Cs2O [R-3m], (11-20) surface, 4.3 Å film by HSE06@PBE -> E_vac − E_CBM 1.20 eV; vs measured: Cs2O (R-3m): electron affinity = 0.6 eV (n-type)
MgCuAl2, slab cut parallel to the (001) plane, approx. thickness 14 Å, Ge instead of the outermost Al by DFT-PBEsol -> DOS within ~0.2 eV of EF 0.305 states/eV per atom
Co3Ni2Si10 [R-3m] by DFT-PBEsol -> E_f -0.55 eV/atom
LiAg [I41/amd], (0 0 1) surface plane, film thickness 6.0 Å by DFT-PBE -> ⟨dNN⟩ 2.764 Å, film thickness t from the outermost nuclear positions 4.578 Å, shortest interatomic distance 2.709 Å
rhombohedral LaAlO3 [R-3c], neutral La-on-Al antisite, 40-atom cell, from the pure elements by DFT (LDA) (remark: doubtful: it includes the strain energy of another functional's geometry) -> energy of formation 5.45 eV
FeCo2Pt3 [P4/mmm], (1 1 0) surface plane, film thickness 7.5 Å by DFT-PBEsol -> surface formation energy 2.54 J/m^2
NaY2CuS4 [Cmcm], As substituting for S (next to 2 Cu), 12.5% As by DFT-PBEsol -> length of lattice vector a 3.802 Å, b lattice parameter 13.15 Å, lattice parameter c 13.60 Å, ΔV/V (per-atom volumes) 1.657 %
SiO2 [Cc], (010) surface, 8.8 Å film by DFT-PBE -> ⟨dNN⟩ 1.581 Å, film thickness t from the outermost nuclear positions 7.664 Å, shortest interatomic distance 1.539 Å